Simulation summary

[RPA@r²SCAN] Sr2AsPF2 [Pm, no. 6]: energy of mixing from SrAsF and SrPF in the Cmcm structure = 5.519 meV/atom